| Formula | System | Theory | Remark | Ionisation energy [eV] |
|---|---|---|---|---|
| GeSnS2Se2 | sheet, -1.2% biaxial strain in its plane | DFT-PBEsol | - | 5.65 |
| Bi2S3 | sheet | SCAN | - | 6.64 |
| ScInS3 | sheet, on the lattice of ScInSe3 | DFT-PBE | doubtful | 5.56 |
| ordered InSe₀.₅S₀.₅ | atomically thin sheet, -1.2% equibiaxial in-plane strain | DFT-PBEsol | doubtful | 6.30 |